Calculated properties

- alpha-SnO (P4/nmm), Na on Sn's site next to interstitial H, charge 0, atom: Sn with 3 O at 2.11 to 2.20 Å, 3.7 Å from the defect: r2SCAN ΔSCF (remark: such values missed their lab check, which had only other elements) Sn 3d XPS chemical shift relative to the defect-free host -0.03 eV, initial-state contribution to the Sn 3d core-level shift relative to the perfect crystal 0.13 eV, final-state relaxation contribution to the Sn 3d BE shift from the perfect-lattice value -0.16 eV